Ag1 La1 Ni1 P2 in P4/nmm; r2SCAN; formation energy from the elements -0.93 eV per atom
F2 Mg1 S1 Sr1 in P4mm; r2SCAN; formation energy from the elements -3.21 eV per atom
AgZnNi2F8 in C2/m; r2SCAN+U; formation energy from the elements -2.10 eV per atom
P2 Pd2 Zr1 in P-3m1; r2SCAN; formation energy from the elements -0.90 eV per atom